With DD-r²SCANH with spin-orbit coupling, we obtain for B2 Ba1 Hf1 O6 in R-3c, no. 167 a calculated bandgap energy of 8.38 eV.
With r²SCAN+rVV10, we obtain for Li1 Rh1 Te2 in P-3m1, no. 164 a calculated bandgap energy of 0.00 eV.
With DFT (r2SCAN), we obtain for MnRuAs2 in P21/m a calculated bandgap energy of 0.00 eV.
With hybrid DFT (HSE06), we obtain for Zn3Al2Se6 in C2 a calculated bandgap energy of 2.98 eV.